We ran r2SCAN with HSE06 band edges on the yttrium diboride/aluminum nitride (0001) contact (remark: this method failed its lab check) and found that its barrier height ΦBn is 3.16 eV and its barrier height ΦBp is 2.45 eV.

When the PdZn/Cd2SeTe(001) contact is calculated with r2SCAN with HSE06 band edges (remark: this method failed its lab check), the barrier height ΦBn is -0.08 eV and the barrier height ΦBp is 1.18 eV.

We ran r2SCAN+rVV10 with HSE06 band edges on P63/mmc Ti2AlN(0001) on Fm-3m HfO2(111) (remark: this method failed a lab check: a barrier's change between two metals on one substrate) and found that its barrier height ΦBn is 1.16 eV and its barrier height ΦBp is 4.27 eV.

When KAgO(110) covered by nickel monosilicide (111) is calculated with r2SCAN+rVV10 with HSE06 band edges (remark: this method failed a lab check: a barrier's change between two metals on one substrate), the barrier height ΦBn is 0.61 eV and the barrier height ΦBp is 2.35 eV.

When aluminum(111) deposited on aluminum fluoride (10−10) (rhombohedral trifluoride type) is calculated with r2SCAN+rVV10 with HSE06 band edges, the barrier height ΦBn is 1.82 eV.

We ran r2SCAN+rVV10 with HSE06 band edges on palladium(II) selenide (100) covered by calcium(111) (remark: this method failed a lab check: a barrier's change between two metals on one substrate) and found that its barrier height ΦBn is 0.14 eV and its barrier height ΦBp is 0.77 eV.

When the diplatinum silicide/SiGe(001) contact is calculated with r2SCAN with HSE06 band edges, the barrier height ΦBn is 0.54 eV and the barrier height ΦBp is 0.49 eV.

We ran r2SCAN+rVV10 with HSE06 band edges on SrCaGe(001) covered by tin(110) (remark: this method failed a lab check: a barrier's change between two metals on one substrate) and found that its barrier height ΦBn is 0.57 eV and its barrier height ΦBp is 0.28 eV.

When NbB2 on 4H-SiC(000-1) is calculated with r2SCAN with HSE06 band edges (remark: this method failed its lab check), the barrier height ΦBn is 0.60 eV and the barrier height ΦBp is 2.53 eV.

We ran r2SCAN+rVV10 with HSE06 band edges on Pm-3m YZn(110) on I41/amd ScVO4(110) (remark: this method failed a lab check: a barrier's change between two metals on one substrate) and found that its barrier height ΦBn is 0.37 eV and its barrier height ΦBp is 3.77 eV.

We ran r2SCAN with HSE06 band edges on the V3Pt/indium phosphide (110) contact (remark: this method failed its lab check) and found that its barrier height ΦBn is 0.29 eV and its barrier height ΦBp is 1.04 eV.

We ran r2SCAN with HSE06 band edges on the gadolinium disilicide/silicon(001) contact, with Te segregation (remark: this method failed its lab check; 4f levels left out) and found that its barrier height ΦBn is 0.52 eV and its barrier height ΦBp is 0.60 eV.